| compound | functional | adsorbate net charge from Bader charge analysis [e] | Δφ on adsorption at 0.93 nm² per adsorbate [eV] | harmonic ν_max of the adsorbate [1/cm] |
|---|---|---|---|---|
| CH3C(O)2CHC(CH2)O on Ru(10-11) | rev-vdW-DF2 | -1.56 | -0.53 | 3065 |